Simulation summary

DFT-r2SCAN run on hcp Nb (remark: doubtful: it includes the strain energy of another functional's geometry) finished: energy relative to the bcc structure = 309.9 meV/atom
DFT-PBEsol run on hcp K (remark: doubtful) finished: energy relative to the bcc structure = -7.43 meV/atom
DFT-r2SCAN run on 4H-Ag [P6₃/mmc, #194] (remark: doubtful: it includes the strain energy of another functional's geometry) finished: energy relative to the bcc structure = -27.26 meV/atom
spline MEAM (force field) run on face-centered cubic Mo finished: energy relative to the bcc structure = 391.5 meV/atom
DFT-PBEsol run on Ta [Fm-3m] (remark: doubtful: it includes the strain energy of another functional's geometry) finished: energy relative to the bcc structure = 269.7 meV/atom
DFT-r2SCAN run on Cr [Fm-3m] (remark: doubtful: it includes the strain energy of another functional's geometry) finished: energy relative to the bcc structure = 471.5 meV/atom
DFT-PBE run on double hexagonal close-packed La, initially P63/mmc (remark: doubtful: it includes the strain energy of another functional's geometry) finished: energy relative to the bcc structure = -132.3 meV/atom
r²SCAN+D3(BJ) run on fcc In finished: energy relative to the bcc structure = -21.94 meV/atom
DFT-PBEsol run on Be [P6₃/mmc, #194] (remark: doubtful: it includes the strain energy of another functional's geometry) finished: energy relative to the bcc structure = -99.93 meV/atom
PET-OMat-S (machine-learned potential) run on Ti [Fm-3m] finished: energy relative to the bcc structure = -54.25 meV/atom
rSCAN run on hcp Cs (remark: doubtful: it includes the strain energy of another functional's geometry) finished: energy relative to the bcc structure = 2.01 meV/atom
SCAN run on α-Zr (remark: doubtful: it includes the strain energy of another functional's geometry) finished: energy relative to the bcc structure = -94.76 meV/atom
MACE-MPA-0 (machine-learned potential) run on Na [C2/m, #12] finished: energy relative to the bcc structure = -1.61 meV/atom
GFN1-xTB (tight binding) run on face-centered cubic Cu finished: energy relative to the bcc structure = -20.70 meV/atom
PET-OMat-S (machine-learned potential) run on Ba [P6/mmm, #191] finished: energy relative to the bcc structure = 185.1 meV/atom
MS2 run on fcc Ni (remark: doubtful: it includes the strain energy of another functional's geometry) finished: energy relative to the bcc structure = -128.0 meV/atom